Computed values

formula & space group & system & measured & method & result \\
\hline
Ta₄GeB₄C & #160 & - & - & r2SCAN & density ρ 12.83 g/cm3; energy relative to the most stable decomposition products 84 meV atom⁻¹; cohesive energy (E_coh) 7.44 eV/atom; density of states at the Fermi energy 0.44 per eV per atom \\
Cu₃MnTe₄ & #215 & - & - & r2SCAN & volume per atom 24.9 Å³/atom \\
K₂CoPdCl₆ & #14 & - & - & r2SCAN+U+rVV10 & ΔEf -1.41 eV/atom \\
CsCr3As3 & P21/m & - & - & r2SCAN & maximum local magnetic moment 2.63 μB; μ_0M_s 0.16 T; Fermi-level spin polarization magnitude 69 %; FM stabilisation energy against the most favourable competing order -141 meV per magnetic atom \\
VSbO₅ & #9 & element: H & - & r2SCAN+U & average binding energy Eb of H in the voids of the host lattice 1.30 eV/atom; relative volume change on filling with hydrogen 3.1 %; hydrogen uptake in atoms per formula unit 1; ΔE vs. competing phases (H-filled host) 11 meV atom⁻¹; avg. E_bind of H inserted into the host 1.30 eV \\
Tl₃BiO₃ & #157 & - & - & HSE06 & theoretical bandgap 2.45 eV \\
double perovskite lanthanum magnesium titanate & - & - & - & PBE & ΔEf -3.25 eV/atom \\
Ag₂ReO₄ & #156 & - & - & r2SCAN & volume per atom 18.2 Å³/atom \\
Sr2CuRuO6 & I4/m & - & - & r2SCAN & ΔEf -1.90 eV/atom \\
FeMoCl₄ & #87 & - & - & r2SCAN+U+rVV10 & ΔEf -1.03 eV/atom \\
BaCaSn & #62 & - & - & r2SCAN+rVV10 & volume per atom 37.5 Å³/atom \\
BaTcO₃ & #194 & - & - & r2SCAN & magnetic moment 0.00 Bohr magnetons per atom \\
CoV₄Te₄ & #87 & - & - & PBEsol & ΔEf -0.27 eV/atom \\
UNbO₄Cl₂ & #2 & - & - & r2SCAN+rVV10 & magnetic moment 0.00 Bohr magnetons per atom \\
Li₅AgBi₂ & #115 & - & - & PBE & ΔEf -0.46 eV/atom \\
germanium arsenide (GeAs) & #160 & - & GeAs (tetragonal high-pressure phase (distorted NaCl), quenched, I4mm): density 6.1 g/cm³ (X-ray density) & r2SCAN+D4 & density ρ 5.02 g/cm3; energy relative to the most stable decomposition products 164 meV atom⁻¹; density of states at the Fermi energy 0.16 per eV per atom \\